SrPb2Te3 in Immm
functional: RPA@r2SCAN
remark: doubtful: it includes the strain energy of another functional's geometry
formation energy from the elements: -0.95 eV/atom

YZr2Co3 in P4/mmm, No. 123
functional: PBEsol
formation energy from the elements: -0.27 eV/atom